An O atom (bonded to 2 In, 1 Ga and 1 Zn; 3.61 Å from the defect) at interstitial H (charge -1; as a hydroxyl; nearest metals Ga at 2.4 Å, Ga at 2.5 Å, Zn at 2.5 Å, Ga at 2.8 Å and In at 2.8 Å) in amorphous InGaZnO4 (cooled at 3 K/ps) was studied in LAK on r2SCAN geometries (remark: such values missed their lab check; a learned potential made the glass; the structure isn't a minimum in HSE06; metals trap two of the electrons, and in HSE06 such forms are almost never as stable as charge +1; includes a lasting rearrangement of the glass), where its ¹⁷O QCC (C_Q) equals -1.63 MHz. An O atom (bonded to 3 In and 1 Zn; 2.72 Å from the defect) at interstitial H (charge +1; as a hydroxyl; nearest metals In at 2.7 Å, Ga at 2.7 Å, In at 2.7 Å, In at 2.8 Å and In at 2.9 Å) in a-In–Ga–Zn–O with cation ratio In:Ga:Zn = 4:1:1 was studied in r2SCAN (remark: such values missed their lab check; a learned potential made the glass), where its ¹⁷O QCC (C_Q) equals 1.10 MHz and its quadrupole asymmetry parameter η equals 0.17. Within r2SCAN with semicore states, an O atom (bonded to 2 Ga and 1 Zn at 1.79 to 2.05 Å) in a-In–Ga–Zn–O with cation ratio In:Ga:Zn = 1:3:2 (defect-free, melt-quenched sample 1) (remark: such values missed their lab check; a learned potential made the glass; the sign means little, as η is near 1) is found to have a ¹⁷O QCC (C_Q) of -5.34 MHz. An O atom (bonded to 3 In and 1 Zn; 2.76 Å from the defect) at interstitial H (charge +1; as a hydroxyl; nearest metals In at 2.5 Å, In at 2.6 Å, In at 2.9 Å, In at 3.2 Å and Zn at 3.2 Å) in amorphous oxide of In and Zn in the atomic ratio 1:1 was studied in LAK on r2SCAN geometries (remark: such values missed their lab check; a learned potential made the glass; includes a lasting rearrangement of the glass), where its ¹⁷O QCC (C_Q) equals 1.40 MHz. An O atom (neighbours Ga at 1.83 Å (which has 4 O), Ga at 1.93 Å (4 O), In at 2.20 Å (5 O); 3.68 Å from the defect) at interstitial H (charge -1; as H on metal; nearest metals Ga at 1.8 Å, In at 1.8 Å, Zn at 2.5 Å, In at 2.8 Å and Ga at 2.8 Å) in a-In–Ga–Zn–O with cation ratio In:Ga:Zn = 4:2:3 was studied in HSE06 on r2SCAN geometries (remark: such values missed their lab check; a learned potential made the glass; usually not the lowest form at this charge), where its ¹⁷O QCC (C_Q) equals 5.36 MHz and its quadrupole asymmetry parameter η equals 0.43. An O atom (neighbours Zn at 1.99 Å (which has 5 O), Zn at 2.00 Å (4 O), Zn at 2.01 Å (4 O), In at 2.15 Å (5 O); 2.54 Å from the defect) at interstitial H (charge -1; as H on metal; nearest metals Zn at 1.6 Å, Zn at 1.8 Å, Zn at 2.3 Å, Zn at 3.1 Å and In at 3.3 Å) in amorphous oxide of In and Zn in the atomic ratio 1:2 was studied in r2SCAN (remark: such values missed their lab check; a learned potential made the glass; usually not the lowest form at this charge; includes a lasting rearrangement of the glass), where its ¹⁷O QCC (C_Q) equals -2.03 MHz and its quadrupole asymmetry parameter η equals 0.85. An O atom (bonded to 4 In at 2.11 to 2.28 Å) in In2O3 in the amorphous state (defect-free, melt-quenched sample 2) was studied in LAK on r2SCAN geometries (remark: such values missed their lab check; a learned potential made the glass), where its ¹⁷O QCC (C_Q) equals 1.82 MHz. An O atom (bonded to 1 In, 2 Ga and 1 Zn; 2.93 Å from the defect) at interstitial H (charge -1; as H on metal; nearest metals Ga at 1.6 Å, Zn at 2.1 Å, Ga at 2.7 Å, Ga at 3.1 Å and Ga at 3.2 Å) in a-In–Ga–Zn–O with cation ratio In:Ga:Zn = 1:2:1 was studied in HSE06 on r2SCAN geometries (remark: such values missed their lab check; a learned potential made the glass; usually not the lowest form at this charge; includes a lasting rearrangement of the glass), where its ¹⁷O QCC (C_Q) equals -2.76 MHz.